First-principles data

Crystal	Symmetry	Theory	Theoretical least direct gap [eV]	Density [g/cm³]	Energy above competing phases [meV/atom]
Cs₂CuSb	P3₁21	HSEsol	1.77	4.69	42